Computed values

1. Mg<sub>3</sub>Hg<sub>2</sub>ZnS<sub>6</sub> [P3m1]: PBEsol hole mass (harmonic mean over directions) 0.340 m_e, shear modulus (Hill average) 17.77 GPa, Young's modulus (Hill average) 48.56 GPa, elastic constant C11 84.45 GPa, elastic constant C12 50.09 GPa
2. Mg<sub>2</sub>NH [R-3m]: AFQMC cohesive energy 3.226 eV/atom
3. ordered CdS<sub>0.2</sub>Te<sub>0.8</sub> [I-4], +2.25% shear strain between [001] and [110]: r²SCAN lowest optical phonon at the zone centre (negative if imaginary) 41.31 cm⁻¹
4. K<sub>2</sub>Li<sub>2</sub>ThO<sub>4</sub> [C2/m], -2.25% biaxial strain in the (001) plane: PBEsol energy relative to the unstrained cell 5.337 meV/atom, mean in-plane stress, positive in tension -2.375 GPa